Simulation summary

monoclinic VFe2Se4 (space group C2/m, monoclinic) | r2SCAN meta-GGA | energy of formation: -0.6 eV per atom
tetragonal Ga9In2Ru5 (space group I4/mmm, tetragonal), (001) slab, sites: 2 | RPA, on RPBE's structures | adsorption energy of CO in the RPA: -1.22 eV
monoclinic BeGeAsP (space group Cc, monoclinic) | r2SCAN meta-GGA | volume: 19 Å³ per atom
triclinic Zr8AlBi15O40 (space group P1, triclinic) | r2SCANh | net moment: 0.0 μB per atom
hexagonal NiCeGe (space group P6_3/mmc, hexagonal), (10-13) slab | r2SCAN meta-GGA | surface energy: 1.2 J/m²
PdV2O6 (space group P-1) | r2SCAN meta-GGA | bulk modulus: 68 GPa
tetragonal CoFe8 (space group I4/mmm, tetragonal) | r2SCAN+rVV10 | volume: 12 Å³ per atom
trigonal Gd2O2(CN2) (gadolinium oxycarbodiimide) (space group P-3m1, trigonal) | r2SCAN meta-GGA | bulk modulus: 124 GPa
orthorhombic Ni3B (trinickel boride) (space group Pnma, orthorhombic), (201) slab, spin polarisation off | r2SCAN+rVV10 | work function: 5.1 eV
hexagonal GaZr4C2 (space group P6_3/mmc, hexagonal), (20-21) slab | r2SCAN meta-GGA | work function: 3.2 eV
monoclinic NiCa2Ge2 (space group C2/m, monoclinic) | r2SCAN meta-GGA | volume: 21 Å³ per atom
rhombohedral Bi10Se3 (space group R-3m, rhombohedral) | HSE06+D3 | computed band gap: 0.0 eV
As4S3 (space group R-3m), (0001) surface | r2SCAN+D4 | surface energy: 0.1 J/m²
trigonal MnCrSb2 (space group P-3m1, trigonal) | r2SCAN meta-GGA | volume: 22 Å³ per atom
triclinic SnIn5Sb3Te (space group P1, triclinic) | HSE06 hybrid DFT | computed band gap: 0.3 eV
orthorhombic MnK2Se2 (space group Ibam, orthorhombic) | r2SCAN meta-GGA | largest atomic moment: 4.18 μB | magnetisation: 0.00 T | lead of parallel spins over the best other order: -159 meV per magnetic atom
orthorhombic BiHf (space group Cmcm, orthorhombic) | r2SCAN meta-GGA | density: 13.10 g/cm³ | energy above competing phases: -11 meV/atom | cohesive energy: 4.61 eV/atom | states at Fermi level: 0.50 per eV per atom
AgHg2InS4 (space group Cm), (31-3) surface | r2SCAN+rVV10 | surface energy: 0.4 J/m²
trigonal TiBaTeO6 (space group P-31c, trigonal) | r2SCAN meta-GGA | shear modulus: 41 GPa | Young's modulus: 108 GPa
monoclinic ZrSc4O (space group C2/c, monoclinic), (010) slab | r2SCAN+rVV10 | surface energy: 1.6 J/m²
monoclinic HfTeSe4 (space group P2/m, monoclinic) | the study of doping limits (r2SCAN+rVV10, against HSE06's band edges) | p-type doping limit above the valence-band top: -0.22 eV
orthorhombic SnBiSe2I (space group Pnma, orthorhombic) | the study of doping limits (r2SCAN+rVV10, against HSE06's band edges) | n-type doping limit below the conduction-band bottom: 0.172 eV
tetragonal In3Co (space group P4_2/mnm, tetragonal) | r2SCAN meta-GGA | phonon-limited resistivity at 300 K along the best direction in r2SCAN: 37.92 μΩ cm | ratio of the highest to the lowest resistivity by direction in r2SCAN: 1.22 | phonon-limited resistivity at 77 K by Ziman's formula in r2SCAN: 8.37 μΩ cm | rise of the phonon-limited resistivity with temperature at 300 K in r2SCAN: 0.349 % per K | Drude lifetime of the electrons at 300 K in r2SCAN: 22.3 fs | plasma energy in r2SCAN: 2.26 eV
trigonal FeCu3S4 (space group P3m1, trigonal) | r2SCAN meta-GGA | energy of formation: -0.3 eV per atom